Mo1 Se1 Te1 (P63mc, #186), freestanding sheet, 2L | rSCAN (remark: doubtful) | ionisation energy 4.29 eV